DFT results

Li2AgBi (F-43m) was studied in DFT (PBEsol), where its electronic density of states near the Fermi level (within about 0.4 eV) equals 0.100 states/eV per atom.
W2Se3Te (P3m1) was studied in GW (G0W0 from PBE) (remark: doubtful), where its computed band-gap energy equals 0.97 eV.
Within DFT (PBEsol), WMoCSi (P3m1) is found to have a computed band-gap energy of 0.00 eV.
Al2Ga2AsP2Sb (#6) was studied in PET-MAD-S 1.6 (machine-learned potential), where its isotropic aggregate V_S equals 3.083 km s⁻¹ and its Debye temperature from elastic constants equals 358.2 K.